- CaO2 (I4_1/amd, tetragonal): r2SCAN relative energy vs. the I4/mmm polymorph 757.9 meV atom⁻¹
- PuGa (Pm-3m, cubic): WC (remark: doubtful: it includes the strain energy of another functional's geometry) relative energy vs. the I4/mmm polymorph 89.59 meV atom⁻¹
- Ag4SeF2 (P2_1/m, monoclinic): MS-B86bl (remark: doubtful: it includes the strain energy of another functional's geometry) relative energy vs. the I4/mmm polymorph -36.58 meV atom⁻¹
- MgIrLi2 (P4/mmm, tetragonal): PBEsol relative energy vs. the I4/mmm polymorph 21.10 meV atom⁻¹
- Pt2CuZn (Pmmm, orthorhombic): HSEsol (remark: doubtful: it includes the strain energy of another functional's geometry) relative energy vs. the I4/mmm polymorph 6.77 meV atom⁻¹